First-principles data

optB88-vdW//r2SCAN+rVV10 run on clean (0001) surface of cobalt, MoCl5 adsorbed on a full inhibitor layer of butanal (bound by butanal → C4H7O* + ½ H2; 6.1 per nm²), less one molecule per cell,, 1.47 nm² supercell (remark: not checked against measurements; it binds more strongly between the inhibitors; the adsorbed precursor is ionized, so this holds only at about one per cell; the inhibitors move aside, over an unknown barrier; the reference layer relaxed to a lower form) finished: adsorption energy for molecular (undissociated) adsorption, negative if favorable = -1.38 eV
transition-state theory on r2SCAN+rVV10 run on bare TiN(100) slab, reaction Si2Cl6 → Si(SiCl3)Cl2* + Cl* at a full inhibitor layer of butanethiol (bound by BuSH → C4H9S* + ½ H2; 5.6 per nm²), 10 Pa gas pressure, 1.78 nm² cell (remark: not checked against measurements; from a constrained structure, not a true saddle; the reference layer relaxed to a lower form; with estimated vibrations) finished: log10 of the pre-exponential factor for the reaction from the adsorbed state in s⁻¹ at 400 °C = 11.8, log10 of the forward rate constant from the adsorbed state (s⁻¹) at 400 °C = -16.8
transition-state theory on rev-vdW-DF2//r2SCAN+rVV10 run on clean (110) surface of tungsten, reaction [C3H4F3S]* + MoCl5 → Cl* + [C3H4F3S]MoCl4 at a full inhibitor layer of CF3C2H4SH (bound by CF3C2H4SH → C3H4SF3* + ½ H2; 6.1 per nm²), 10 Pa gas pressure, 1.48 nm² cell (remark: not checked against measurements; from a constrained structure, not a true saddle; the top may be a constrained point on the way into the layer; with estimated vibrations) finished: log10 of the forward rate constant from the adsorbed state (s⁻¹) at 400 °C = -33.7
r2SCAN+rVV10 run on clean (10-10) surface of ruthenium, MoO2Cl2 adsorbed on a full inhibitor layer of (dimethylamino)trimethylsilane (bound by SiMe3(NMe2) → SiC5H14N* + ½ H2; 2.2 per nm²), 0.92 nm² supercell (remark: not checked against measurements; r2SCAN+rVV10's magnetism here may be an artefact) finished: adsorption energy for molecular (undissociated) adsorption, negative if favorable = -3.83 eV
transition-state theory on optB88-vdW//r2SCAN+rVV10 run on disordered RuO2 layer on Ru(0001), with 3.8 OH per nm² (a model of ruthenium's native oxide), reaction [C4H9S]* + Ru(EtCp)2 → EtCp* + [C4H9S]Ru(EtCp) (Ru(EtCp)2 = bis(ethylcyclopentadienyl)ruthenium) at a full inhibitor layer of butanethiol (bound by BuSH + OH* → C4H9S* + H2O; 3.8 per nm²), less one molecule per cell,, 1.57 nm² cell, gas at 10 Pa (remark: not checked against measurements; from a constrained structure, not a true saddle; its electronic state is in doubt; one patch of a glass that a learned potential made; the reference layer relaxed to a lower form; with estimated vibrations) finished: log10(r_net / s⁻¹) per site at 150 °C, competing reactions neglected = -32.8, log10(r_net / s⁻¹) per site at 250 °C, competing reactions neglected = -25.7, log10(r_net / s⁻¹) per site at 350 °C, competing reactions neglected = -20.9
rev-vdW-DF2//r2SCAN+rVV10 run on clean (111) surface of copper, reaction Mn(EtCp)2 → C14H17Mn* + H* (by C-H scission; Mn(EtCp)2 = bis(ethylcyclopentadienyl)manganese), 0.88 nm² supercell (remark: r2SCAN+rVV10 missed its lab check on barriers; crowded by its periodic images; the gas's spin state is unsure) finished: ΔE‡ relative to the separated reactants = -1.55 eV
HSE06-D3(BJ)//r2SCAN+rVV10 run on amorphous InGaZnO4 with 6.9 OH per nm², reaction MoOCl4 → MoOCl3* + Cl*, 1.16 nm² cell (remark: r2SCAN+rVV10 missed its lab check on barriers; a higher saddle may lie on the way; one patch of a glass that a learned potential made; other bonds change too; the slab has a lower form) finished: ΔE‡ relative to the separated reactants = -2.28 eV
transition-state theory on optB88-vdW//r2SCAN+rVV10 run on hydrogen-passivated Si0.5Ge0.5(100)-(2×1) surface with a single H on every dimer atom, reaction Ge-H* + MoF6 → Ge-MoF5* + HF, 10 Pa gas pressure, 1.22 nm² cell (remark: r2SCAN+rVV10 missed its lab check on sticking probabilities; a higher saddle may lie on the way; an electron probably moves on adsorption; one random arrangement of the alloy; the path was followed in a higher electronic state; with estimated vibrations) finished: log10 of the forward rate constant from the adsorbed state (s⁻¹) at 250 °C = -3.3